compound; space group; case; method; remark; defect formation energy [eV]
CuNiTe; F-43m, #216; neutral Te vacancy (V(Te)), 24-atom cell, chemical potentials of the pure elements; r2SCAN; -; 3.38
CMo2NRu2; Pm, #6; neutral N antisite on the Ru site (N(Ru)) (next to 2 C and 1 N), 36-atom cell, chemical potentials of the pure elements; TM; doubtful: it includes the strain energy of another functional's geometry; 1.73
As5Sc4Ti; I4/m, #87; neutral As vacancy (V(As)) (next to 5 Sc and 1 Ti), 40-atom cell, chemical potentials of the pure elements; HSE06; doubtful: it includes the strain energy of another functional's geometry; 3.42
Ca2N3Nb; Cmc21, #36; neutral interstitial H (H(i)), 36-atom cell, chemical potentials of the pure elements; HSE06; doubtful: it includes the strain energy of another functional's geometry; 1.56
Cu3Na2P2Rb; R-3m, #166; neutral P self-interstitial (P(i)), 32-atom cell, chemical potentials of the pure elements; r2SCAN+SOC; doubtful: it includes the strain energy of another functional's geometry; 1.77
ScBiSb2Se6; -; neutral Se vacancy (site 6 of 6) in a sheet, 20-atom cell, from the pure elements; r2SCAN+rVV10; doubtful: it includes the strain energy of another functional's geometry; 1.80
Ag2CuSnSe4; I-42m; neutral Ag-on-Sn antisite, 32-atom cell, from the pure elements; r2SCAN; -; 2.14
MoNb11; C2/m, #12; neutral Nb vacancy (V(Nb)) (site 5 of 5), Mo-rich limit, 36-atom supercell; HSE06; doubtful: it includes the strain energy of another functional's geometry; 3.14
Mg6Ir; Cmcm; neutral Ir-on-Mg antisite (next to 2 Ir and 7 Mg), 42-atom cell, Ir-rich; mBEEF; doubtful: it includes the strain energy of another functional's geometry; 0.49
ordered CdSe0.75Te0.25; P-4m2, #115; neutral Te antisite on the Se site (Te(Se)) (site 2 of 2), 32-atom cell, chemical potentials of the pure elements; PET-OMAD-S (machine-learned potential); -; 0.45
HfMg3Ni8; Cm, #8; neutral Ni vacancy (V(Ni)) (site 1 of 4), 36-atom cell, chemical potentials of the pure elements; HSE06; doubtful: it includes the strain energy of another functional's geometry; 1.41
AgBiW2O8; C2/m; neutral O vacancy (site 2 of 5), 24-atom cell, from the pure elements; HSE06; doubtful: it includes the strain energy of another functional's geometry; 4.19
ordered Si1.5Ge0.5C; C222, #21; neutral Si vacancy (V(Si)) (next to 3 C and 1 Ge), 24-atom cell, chemical potentials of the pure elements; optB88-vdW; doubtful: it includes the strain energy of another functional's geometry; 0.56
AlCo2Mo; P4/mmm, #123; neutral Al vacancy (V(Al)), 32-atom cell, chemical potentials of the pure elements; HSE06; doubtful: it includes the strain energy of another functional's geometry; 4.21
ordered W0.625Mo0.375; R32, #155; neutral interstitial N (N(i)), W-rich limit, 32-atom supercell; r2SCAN; -; 0.36
CaCoRuSi2; I-4m2, #119; neutral Ca vacancy (V(Ca)), 25-atom cell, chemical potentials of the pure elements; r2SCAN-L; doubtful: it includes the strain energy of another functional's geometry; 3.49